Calculated properties

Pd6Ag3AuSn2 (space group Cm)
functional: r2SCAN meta-GGA
avg. distance from Ag to its 12 NNs: 2.872 angstrom
avg. distance from Au to its 12 NNs: 2.874 angstrom